Simulation summary

Compound & Symmetry & System & Theory & Remark & Enthalpy of formation [eV/atom] \\
\hline
AlBC & P-6m2 & - & MACE-MPA-0 (machine-learned potential) & - & 0.20 \\
BaCuO₃Sr & No. 12 & C2/m configuration, 44% heteroatomic pairs & PBE & - & -2.01 \\
Fe3Co2Pt & P-3m1 & - & optB86b-vdW & doubtful: it includes the strain energy of another functional's geometry & -0.01 \\
C₂VW & No. 25 & - & PBE & - & -0.14 \\
ordered HgTe₀.₂₅Se₀.₅S₀.₂₅ & No. 111 & - & WC & doubtful: it includes the strain energy of another functional's geometry & -0.15 \\
ordered In₀.₅Ga₀.₂₅Al₀.₂₅As & No. 160 & - & SCAN & doubtful: it includes the strain energy of another functional's geometry & -0.38 \\
Ta10Ge3Si3 & Fmm2 & - & PET-OMat-S (machine-learned potential) & - & -0.44 \\
Co₃RuSi₈ & No. 47 & - & PBEsol & - & -0.51 \\
ordered W₀.₂₅Mo₀.₇₅Te₂ & No. 187 & - & LDA & - & -0.16 \\
Si₄TaTi & No. 38 & - & PBE & - & -0.42 \\
CoPt3Al6 & P3m1 & - & r2SCAN & doubtful: it includes the strain energy of another functional's geometry & -0.91 \\
ordered In₀.₅Ga₀.₅N & No. 187 & - & MACE-MPA-0 (machine-learned potential) & - & 0.04 \\
CdIn₅Li₆ & No. 156 & - & SevenNet-0 (machine-learned potential) & - & -0.28 \\
Ag₂MgS₄Si & No. 1 & - & MACE-MPA-0 (machine-learned potential) & - & -0.63 \\
MgSb₂Si & No. 33 & - & PBE & - & -0.04 \\
As₄CdIn₄S & No. 160 & - & r2SCAN & - & -0.46 \\